First-principles data

monoclinic AlFeO6Y2 [P21/c, No. 14] / r²SCAN+U shifted to the HSE06 gap / refractive index at 589 nm approximately along c*: 2.05 / refractive index at 589 nm for light polarized at 23° to a: 2.08 / real part of the refractive index at 589 nm with the electric field 22° off the b axis: 2.08